| Compound | Space group | System | measured | Theory | Calculated electronic band gap [eV] |
|---|---|---|---|---|---|
| red lead (Pb3O4) | Pbam | - | Pb3O4 (red lead, P42/mbc): band gap 2.14 eV | r2SCAN+rVV10 | 1.40 |
| Ba5Nb2O9(O2) | C2 | - | - | r2SCAN meta-GGA | 3.18 |
| HgAl2Te2Cl4 | P21 | - | - | r2SCAN+D4 | 2.89 |
| NbTeSeBr2 | C2/m | - | - | HSE06 hybrid DFT | 1.18 |
| LiMn2FeO4 | Pmn2_1 | - | - | r2SCAN meta-GGA | 1.27 |
| alpha-mercurous molybdate | - | - | - | r2SCAN meta-GGA | 2.05 |
| sodium borohydride (NaBH4) | P6_3mc | - | - | r2SCAN meta-GGA | 7.00 |
| stannane (SnH4) | I-43m | - | - | HSE06 hybrid DFT | 6.75 |
| Cd2GeSe4 | Pnma | - | - | HSEsol | 1.30 |
| ZrAu3 | Pmmn | - | - | r2SCAN meta-GGA | 0.00 |
| magnesium azide (Mg(N3)2) | Ama2 | start: r²SCAN | - | GW (G0W0 from r2SCAN) | 8.41 |
| BaMgSi | Pnma | - | - | HSE06 hybrid DFT | 0.35 |
| K2MnTe2 | Ibam | - | - | r2SCAN meta-GGA | 2.69 |
| Tl2Bi2SnS6 | P-31m | - | - | HSE06 hybrid DFT | 0.52 |
| Cs2LiCuCl4 | C2 | - | - | r2SCAN meta-GGA | 3.03 |
| CsMn4AsTe3 | C2/m | - | - | r2SCAN+rVV10 | 1.32 |